Computed values

With HISS, we obtain for the Sn_Hf–C_O complex in monoclinic HfO₂ (space group P2₁/c, no. 14) (O sublattice position coordinated by 3 Hf atoms, mean separation 2.08 Å, total spin magnetization 0 μB (charge state +2), 1 μB (charge state +1), metastable state of the +2 defect) (remark: a lower electronic state was found; one charge is never the lowest (negative U); such values missed their lab check) an E(q = +2, Req of q = +1) − E(q = +2, Req of q = +2) of 1.39 eV, a Huang–Rhys factor in charge state +2, starting from the geometry of charge state +1 of 36, an energy of the effective phonon mode at charge +2, 1D configuration coordinate for the +2/+1 transition of 34 meV, an E(q = +1, Req of q = +2) − E(q = +1, Req of q = +1) of 1.42 eV, a Huang–Rhys factor in charge state +1, starting from the geometry of charge state +2 of 37 and an energy of the effective phonon mode at charge +1, 1D configuration coordinate for the +2/+1 transition of 34 meV.
Calculations on an O atom (bonded to 3 In and 1 Zn; 2.71 Å from the defect) at an O vacancy holding two H (charge +2; as one H on metal and a hydroxyl; the missing O was bonded to 4 In; nearest metals In at 1.9 Å, In at 2.0 Å, In at 2.4 Å, In at 2.6 Å and In at 3.3 Å) in amorphous indium-zinc oxide (2:1 In:Zn) with r²SCAN (remark: such values missed their lab check; a learned potential made the glass; includes a lasting rearrangement of the glass) yield an oxygen-17 quadrupolar coupling C_Q of 1.71 MHz and a quadrupolar asymmetry parameter ηQ of 0.65.
With r²SCAN with half a core hole, we obtain for an O atom (neighbours Ga at 1.81 Å (which has 4 O), Zn at 1.88 Å (4 O), Zn at 2.06 Å (5 O)) in amorphous gallium-zinc oxide (1:2 Ga:Zn) (quenched structure 6 without defects, reorganized into a lower-energy form, spectrum broadened by 1 eV, energy scale aligned using the measured ZnO peak) (remark: not checked against measurements; a learned potential made the glass) an absolute height of the 1st of 3 peaks in the oxygen K-edge absorption spectrum of 1.10 Mb, a σ_abs at O K-edge peak 2 of 3 of 0.74 Mb and an absolute height of the 3rd of 3 oxygen K-edge absorption peaks of 0.57 Mb.
With LC-ωPBE-D3(BJ)/SMD//B3LYP-D4, we obtain for OH⁻/N(CH₃)₄⁺ attack on the Si–N bond of Si(OSiH₃)₃–NHSiH₃ (SiON cluster model) in water (explicit solvation by 3 extra waters, 1 molar etchant in preassociated form, associative channel) (remark: this method missed its lab check; ωB97M-V's Si-N barriers are far below those from measured etch rates) a maximum Gibbs energy rise from the reactants or any minimum to a later transition state at 25 °C of 48.2 kJ mol⁻¹ and a per-bond log10 TST rate (rate in s⁻¹) for 1 M preassociated etchant at T = 25 °C of 4.4.
With r²SCAN ΔSCF on r²SCAN+rVV10 geometries, we obtain for a C atom (bonded to H and 2 C; one of 2 alike) of intact adsorbed aniline on 4H-SiC slab with a bare (11-20) face (adsorbed at a surface density of 0.93 × 10¹⁴ per cm²) a C 1s binding energy (referenced to the vacuum level of the adsorbate-free surface, calibrated to one measured line) of 289.69 eV, a XPS chemical shift of C 1s from the substrate component of 1.88 eV, an initial-state term of ΔEB(C 1s) relative to the substrate line of 1.08 eV and a C 1s XPS shift due to final-state effects, measured from the substrate's own peak of 0.80 eV.
With r²SCAN on HSE06 geometries, we obtain for Zn_Al in wurtzite AlN (space group P6₃mc, no. 186) (charge +1, spin 1, about Cs symmetry, nucleus: Al with 4 N at 1.88 to 1.89 Å, 3.74 Å from the atom with the most spin, mean of 2 alike) (remark: the isotropic part lacks core polarization) a ²⁷Al Fermi contact coupling A_iso of -3.91 MHz and a b(²⁷Al) = (A∥ − A_iso)/2 of 0.82 MHz.
With RPBE on r²SCAN geometries, we obtain for Pt on Al's site in Ru2Al3 (space group I4/mmm) (the lowest of the inequivalent sites, rich limits set by the pure elements or spontaneous vacancies, ignoring other compounds) (remark: not checked against measurements) a solution energy of Pt under Ru-rich conditions, relative to bulk Pt of 0.20 eV and a solution energy of Pt under Al-rich conditions, relative to bulk Pt of 1.32 eV.
Calculations on aluminum-doped ZrO₂ in the polar Pca2_1 phase, Al on 12.5% of cation sites with compensating V_O on 3.12% of O sites ((001) layer biaxially strained by +2%, one Zr₂₈Al₄O₆₂ quasirandom cell, no configurational averaging) with r²SCAN+rVV10 (remark: the polar phase is strongly distorted; a more distorted form of the stress-free polar phase is lower) yield a volumetric mass density of 5.501 g cm⁻³ and an effective polar vibrational mode frequency of 247 cm^-1.
Calculations on a substrate-free Hf₀.₅Zr₀.₅O₂ film with a thickness of 8 cation layers, cut parallel to the (011) plane of the polar Pca21 crystal (polar axis along c, alternating Hf and Zr planes, 3 NH₃ adsorbed per 37 Å² surface cell on each side) with r²SCAN on r²SCAN+rVV10 geometries (remark: not checked against measurements; includes the effect of the field from its faces' net charge; the bare film is only metastable; it may have no barrier to the lower form; only metastable) yield a mean NH₃ uptake energy per molecule, relative to the adsorbate-free film (negative if downhill) of -0.975 eV.
Calculations on the reaction Ta-N + H2 → Ta-H + H-N of one molecule with one Ta-N bond in non-crystalline Ta₃N₅ (at one 2.2 Å bond picked for a low transition state, with the attacked Ta bonded to 6 N, and the leaving N to 4 Ta at angles of 96°, 98° and 160° to the bond, with the molecule beside it, before it reacts) with r²SCAN+rVV10 (remark: a learned potential made the glass) yield an atoms-in-molecules (AIM) charge on the Ta undergoing attack of 2.57 e, a net atomic charge of the leaving N from Bader analysis of -1.54 e, a Bader charge of the molecule's attacking hydrogen of 0.11 e and a Bader charge q(H) of the transferred atom of -0.16 e.
With r²SCAN, we obtain for Al substituting for Si at the (114)[1-10] symmetric tilt grain boundary in C11b WSi2 (substituting for Si 0.2 Å from the boundary plane, one solute atom per 0.82 nm²) (remark: not checked against measurements) a solute binding energy relative to a substitutional site in bulk WSi₂, negative if bound of 0.16 eV.
Calculations on boron diffusing through bulk iridium with RPBE (remark: the same calculation in r2SCAN missed its lab check) yield an activation energy for diffusion (including any defect formation energy) of 2.26 eV.